DFT results

## non-crystalline GeSbTe (atomic ratio Ge:Sb:Te = 23:37:40)
r²SCAN+rVV10 results
remark: a learned potential made the glass; its conductivities tend to be high
300 K min. thermal conductivity (Cahill-Pohl): 0.28 W/(m K)
high-temperature k_min from the Cahill model: 0.28 W/(m K)
compressional wave velocity: 2.48 km s⁻¹
transverse sound speed c_T: 1.34 km s⁻¹

## non-crystalline SiB1.958N1.208 (density 2.443 g/cm³)
r²SCAN+rVV10 results
remark: a learned potential made the glass
300 K min. thermal conductivity (Cahill-Pohl): 1.6 W/(m K)
high-temperature k_min from the Cahill model: 2.3 W/(m K)
compressional wave velocity: 9.53 km s⁻¹
transverse sound speed c_T: 5.54 km s⁻¹

## non-crystalline Mg17.6Hf12.2Zr9.4O60.8
r²SCAN+rVV10 results
remark: a learned potential made the glass
300 K min. thermal conductivity (Cahill-Pohl): 1.1 W/(m K)
high-temperature k_min from the Cahill model: 1.2 W/(m K)
compressional wave velocity: 5.64 km s⁻¹
transverse sound speed c_T: 2.95 km s⁻¹

## amorphous Ge7Se93
r²SCAN+rVV10 results
remark: a learned potential made the glass; its conductivities tend to be high
300 K min. thermal conductivity (Cahill-Pohl): 0.23 W/(m K)
high-temperature k_min from the Cahill model: 0.23 W/(m K)
compressional wave velocity: 1.98 km s⁻¹
transverse sound speed c_T: 1.04 km s⁻¹